rev-vdW-DF2 predicts that Nb(cyclo[CCHCHCHCH])Cp adsorbed on Si-terminated NbSi2(10-12) has a shortest bond from adsorbate Nb to surface Si of 2.70 Å, a shortest bond from adsorbate Nb to surface Nb of 2.96 Å, a shortest bond from adsorbate C to surface Si of 1.94 Å, a shortest bond from adsorbate C to surface Nb of 2.44 Å, a longest Nb-C bond length within the adsorbate of 2.44 Å and a longest C-C bond length within the adsorbate of 1.48 Å. rev-vdW-DF2//r2SCAN+rVV10 gives the reaction O-H* + MoO2Cl2 → O-MoO2Cl* + HCl at a full inhibitor layer of (diethylamino)trimethylsilane (bound by SiMe3(NEt2) + H* → SiC3H9* + C4H11N; 2.8 per nm²) on amorphous SiO2 with 4.1 OH per nm² (1.45 nm² cell) (remark: not checked against measurements; one patch of a glass that a learned potential made; the slab has a lower form) a transition-state energy (relative to the separated reactants) of 0.99 eV, an activation barrier (from the adsorbed state) of 1.37 eV, a reaction energy (from the separated reactants to the adsorbed products) of 0.32 eV and a reaction energy (from the separated reactants to the separated products) of 0.50 eV.